Calculated properties

Formula & Space group & Method & Calculated bandgap [eV] \\
\hline
BaCu$_{4}$P$_{2}$ & No. 166 & SG4 & 0.00 \\